Computed values

- Mo3SiC4 (P-43m, cubic): DFT (PBEsol) density of states within about 0.2 eV of the Fermi level 0.663 states/eV per atom
- Si5C3Ge2 (R3m), +2% biaxial strain in the (0001) plane: DFT (PBE) lattice constant a 3.353 Å, lattice constant c 43.93 Å, density 3.748 g/cm³, mean distance to the nearest neighbour 2.006 Å, shortest distance from C to its first shell of neighbours 1.897 Å, longest distance from C to its first shell of neighbours 2.015 Å
- Ca6MgTl (R-3m), +3% biaxial strain in the (0001) plane, other dimensions held: rev-vdW-DF2 density of states within about 0.2 eV of the Fermi level 0.828 states/eV per atom
- NiAsSe3 (C2/m, monoclinic), +1.5% shear strain between [100] and [010]: rev-vdW-DF2 theoretical band gap 0.00 eV
- MgCdSnGeO6 (R3): r2SCAN meta-GGA theoretical smallest direct gap 2.331 eV
- InPd2Sc (Fm-3m, cubic), on the lattice of ScAg2In: DFT (PBE) mean distance to the nearest neighbour 2.945 Å, mean distance from the Pd site to its 8 nearest neighbours 2.945 Å
- InAlN2 (P3m1), -1.5% biaxial strain in the (0001) plane: r2SCAN+rVV10 volume 12.6 Å³ per atom
- NiCoW4 (R-3m, rhombohedral): DFT (PBE) density of states within about 0.2 eV of the Fermi level 1.046 states/eV per atom, spin polarisation near the Fermi level -5.22 %, largest spin moment on one atom 0.694 μB